First-principles data

Q: What does WC give for CrVO₃ (R32, rhombohedral)?
A: The largest on-site spin moment is 2.164 Bohr magnetons.

Task: estimate the GGA-PBEsol result for Zr5TiN6 (C2/m).
Answer: ΔEf -1.93 eV atom⁻¹